DFT results

With PBE+D3(BJ), we obtain for FeZnAsCl (space group Cm) (+2.4% biaxial strain in the (001) plane, other dimensions held) (remark: doubtful) an electronic density of states near the Fermi level (within about 0.4 eV) of 0.729 states/eV per atom. With MACE-MPA-0 (machine-learned potential), we obtain for La2PtO4 (space group I4/mmm, No. 139) a mean atomic volume of 15 Å³/atom. Calculations on Na2LiScCl6 (space group Fm-3m, No. 225) with PET-OMat-S (machine-learned potential) yield a formation energy from the elements of -2.0 eV atom⁻¹. Calculations on Pt3Cd4 (space group C2/m, No. 12) with PET-OMat-S (machine-learned potential) yield a formation energy from the elements of -0.2 eV atom⁻¹. Calculations on V2O5 (space group Cmmm, No. 65) (on the lattice of Ta2O5) with MACE-MPA-0 (machine-learned potential) yield a lowest Γ-point phonon frequency excluding acoustic modes (imaginary reported as negative) of -558.4 cm-1. Calculations on AuCuSn8 (space group C222, No. 21) with GGA-PBEsol (remark: doubtful: it includes the strain energy of another functional's geometry) yield a formation energy from the elements of -0.1 eV atom⁻¹. With GGA-PBEsol, we obtain for a free-standing 2D crystal of Mn2AsPTe6 a largest local spin magnetic moment μ_spin of 2.138 μB. With GGA-PBE, we obtain for Ta2Co3Ga (space group P63/mmc) a formation energy from the elements of -0.3 eV atom⁻¹.